PBEsol on HSE06 geometries predicts that Sr on Hf's site next to W on Hf's site in monoclinic HfO2 (P21/c) (charge -2, spin 1, about C1 symmetry) has a total hafnium spin population of 0.14 electrons, a total oxygen spin population of 0.52 electrons, a total strontium spin population of 0.00 electrons and a total tungsten spin population of 1.33 electrons.

r2SCAN on HSE06 geometries predicts that a P–P defect pair (P_Si–P_Si) in hafnium(IV) silicate (I4_1/amd, tetragonal) (+1 charge state, S = 1/2, symmetry close to C1) (remark: this charge is never the stable one) has a total hafnium spin population of 0.05 electrons, a total oxygen spin population of 0.47 electrons, a total phosphorus spin population of 0.48 electrons and a total silicon spin population of 0.01 electrons.

DD-PBE0 on HSE06 geometries predicts that an Y–N defect pair (Y_Zr–N_O) in ordered Hf0.5Zr0.5O2 (Pc, monoclinic) (spin-1/2 center of approximate C1 symmetry in the +3 charge state, on the O site bonded to 1 Hf and 2 Zr (mean bond length 2.11 Å), polar o-phase, Hf and Zr ordered on alternate (001) planes) has a total hafnium spin population of 0.01 electrons, a total nitrogen spin population of 0.54 electrons, a total oxygen spin population of 0.42 electrons, a total yttrium spin population of 0.02 electrons and a total zirconium spin population of 0.01 electrons.